{"formula": "(2×1)-reconstructed Si(100) carrying one Cl on every dimer atom", "case": "etch step (*Si)SiCl3 → *SiCl + SiCl2(g) (SiCl2 leaving; once the site has reacted with 2 Cl2), 1.18 nm² surface cell", "xc": "transition-state theory on ωB97M-V//r²SCAN+rVV10", "remark": "r2SCAN+rVV10 missed its lab check on barriers; includes the strain of a crowded layer", "log10(k/s⁻¹) for barrier crossing at 25 °C": -2.7, "log10(k/s⁻¹) for barrier crossing at 250 °C": 4.0, "log10(k/s⁻¹) for barrier crossing at 600 °C": 7.6}